First-principles data

Within B2GP-PLYP-D3(BJ)//ωB97X-D3(BJ), the gas-phase DEA reaction WSCl$_{3}$ + e⁻ → WCl$_{3}$⁻ + S (remark: not checked against measurements) is found to have a thermochemical reaction threshold ΔE(0 K) of 3.52 eV.